DFT results

Task: estimate the r²SCAN result for Ba₂PtAu₂ (space group C2/m, no. 12).
Answer: reflectance at 450 nm 38 %, reflectance at 550 nm 40 %, reflectance at 633 nm 40 % and reflectance at 650 nm 40 %

Q: What does r²SCAN give for HfTi₅N₆ (space group C2/m, no. 12)?
A: The reflectance at 450 nm is 21 %, the reflectance at 550 nm is 74 %, the reflectance at 633 nm is 87 % and the reflectance at 650 nm is 88 %.

Q: What does r²SCAN give for Pd₄Ag₃Ga (space group I4/mmm, no. 139)?
A: The reflectance at 450 nm is 54 %, the reflectance at 550 nm is 59 %, the reflectance at 633 nm is 62 % and the reflectance at 650 nm is 62 %.

Q: What does r²SCAN give for LaPdIn₅ (space group P4/mmm, no. 123)?
A: The reflectance at 450 nm is 63 %, the reflectance at 550 nm is 66 %, the reflectance at 633 nm is 70 % and the reflectance at 650 nm is 71 %.

Task: estimate the r²SCAN result for Au₂AgIn (space group Pmmn, no. 59).
Answer: reflectance at 450 nm 70 %, reflectance at 550 nm 69 %, reflectance at 633 nm 71 % and reflectance at 650 nm 73 %

Q: What does r2SCAN+rVV10 give for AsTeSe3 (space group P21/m)?
A: The reflectance at 450 nm is 54 %, the reflectance at 550 nm is 53 %, the reflectance at 633 nm is 55 % and the reflectance at 650 nm is 55 %.

Task: estimate the r²SCAN result for YScRuPt (space group F-43m, no. 216).
Answer: reflectance at 450 nm 39 %, reflectance at 550 nm 41 %, reflectance at 633 nm 56 % and reflectance at 650 nm 59 %

Q: What does r²SCAN give for Ca2LaGeN (space group P4/mmm)?
A: The reflectance at 450 nm is 39 %, the reflectance at 550 nm is 36 %, the reflectance at 633 nm is 35 % and the reflectance at 650 nm is 35 %.